DFT results

[rev-vdW-DF2] NH2 adsorbed on N/Ti-terminated TiN(100): minimum bond length from adsorbed-species nitrogen to surface titanium = 1.95 angstrom, N–H bond length in the adsorbate = 1.02 angstrom